Computed values

[r2SCAN+rVV10] amorphous Ta2O5, reaction Ta-O + H2S → Ta-SH + H-O of one molecule with one Ta-O bond, at one 1.9 Å bond picked as typical, with the attacked Ta bonded to 6 O, and the leaving O to 2 Ta at an angle of 141° to the bond, with the molecule beside it, before it reacts (remark: a learned potential made the glass; other bonds change too): net atomic charge on the attacked Ta (Bader) = 2.86 e, q_Bader(leaving O) = -1.15 e, QTAIM charge of the molecule's S atom = -0.06 e, Bader charge of the transferred hydrogen = 0.19 e
[r2SCAN+rVV10] Ta3N5 in the amorphous state, reaction Ta-N + NH3 → Ta-NH2 + H-N of one molecule with one Ta-N bond, at the saddle point for a chosen 2.06 Å Ta–N bond whose attacked Ta is bonded to 5 N and whose leaving N is bonded to 4 Ta at 100°, 112° and 134° to it (remark: a learned potential made the glass; other bonds change too; the attacked bond doesn't fully break): net atomic charge on the attacked Ta (Bader) = 2.61 e, q_Bader(leaving N) = -1.63 e, QTAIM charge of the molecule's N atom = -1.42 e, Bader charge of the transferred hydrogen = 0.46 e